Calculated properties

PBE predicts that MoRe<sub>3</sub>S<sub>4</sub>Te<sub>4</sub> [R3m, #160] has an a-axis length of 7.171 Å, a unit-cell edge length c of 17.91 Å, a density ρ of 8.079 g/cc, an avg. NN distance r<sub>NN</sub> of 2.508 Å, a minimum first-shell coordination distance d<sub>min</sub> of S of 2.347 Å and a longest center-to-vertex distance in the S coordination polyhedron of 2.353 Å.
PBE+D3(BJ) predicts that MgSn<sub>2</sub>ZnO<sub>4</sub> [P4/nmm, #129] (under 3 GPa) has an a-axis length of 3.841 Å, a unit-cell edge length c of 14.91 Å, a density ρ of 5.903 g/cc, an avg. NN distance r<sub>NN</sub> of 2.058 Å, a minimum first-shell coordination distance d<sub>min</sub> of O of 1.988 Å and a longest center-to-vertex distance in the O coordination polyhedron of 2.240 Å.
PBEsol predicts that cobalt(II) selenide [P6<sub>3</sub>/mmc, #194] (uniaxially strained by -2.4% along [0001]) has an a-axis length of 3.576 Å, a unit-cell edge length c of 4.981 Å, a density ρ of 8.304 g/cc, an avg. NN distance r<sub>NN</sub> of 2.411 Å, a minimum first-shell coordination distance d<sub>min</sub> of Co of 2.411 Å and a longest center-to-vertex distance in the Co coordination polyhedron of 2.490 Å. Experiment gives unstrained CoSe (B8_1, P63/mmc) a = 3.613, c = 5.3 Å. Experiment gives unstrained CoSe (NiAs type, P63/mmc) a density of 7.65 g/cm³.
PBE predicts that Li<sub>6</sub>NBr<sub>3</sub> [I4/m, #87] has an a-axis length of 6.354 Å, a unit-cell edge length c of 8.919 Å, a density ρ of 2.724 g/cc and an avg. NN distance r<sub>NN</sub> of 2.148 Å.
PBEsol gives Pt<sub>2</sub>Ge [P6<sub>3</sub>/mmc, #194] (under 5 GPa) an a-axis length of 4.203 Å, a unit-cell edge length c of 5.846 Å, a density ρ of 17.19 g/cc, an avg. NN distance r<sub>NN</sub> of 2.562 Å, a minimum first-shell coordination distance d<sub>min</sub> of Ge of 2.426 Å and a longest center-to-vertex distance in the Ge coordination polyhedron of 2.426 Å.
PBEsol gives CdZrH<sub>6</sub> [R-3m, #166] an a-axis length of 3.366 Å and a density ρ of 5.904 g/cc.
PBEsol predicts that MnFeNiAl [F-43m, #216] has an a-axis length of 5.660 Å, a density ρ of 7.196 g/cc and an avg. NN distance r<sub>NN</sub> of 2.451 Å.
r²SCAN gives NaLiLa2Hf4O12 [P1] an a-axis length of 5.635 Å, a b of 5.714 Å, a unit-cell edge length c of 8.076 Å, a density ρ of 7.752 g/cc and an avg. NN distance r<sub>NN</sub> of 2.112 Å.
LDA gives SrNbSbS<sub>6</sub> [P312, #149] an a-axis length of 6.407 Å, a unit-cell edge length c of 6.093 Å, a density ρ of 3.793 g/cc, an avg. NN distance r<sub>NN</sub> of 2.486 Å, a minimum first-shell coordination distance d<sub>min</sub> of S of 2.418 Å and a longest center-to-vertex distance in the S coordination polyhedron of 2.495 Å.
r²SCAN predicts that GaAl<sub>4</sub>P<sub>4</sub>As [R3m, #160] has an a-axis length of 3.898 Å, a unit-cell edge length c of 47.75 Å, a density ρ of 2.984 g/cc and an avg. NN distance r<sub>NN</sub> of 2.376 Å.
PBE+U predicts that RbKCoF<sub>5</sub> [C2/m, #12] has an a-axis length of 13.38 Å, a b of 5.921 Å, a unit-cell edge length c of 7.547 Å and a lattice angle β of the conventional cell of 118.0 °.
r²SCAN gives Ta<sub>3</sub>Al<sub>5</sub> [Pmmm, #47] an a-axis length of 3.856 Å, a b of 4.051 Å, a unit-cell edge length c of 8.246 Å, a density ρ of 8.737 g/cc and an avg. NN distance r<sub>NN</sub> of 2.758 Å.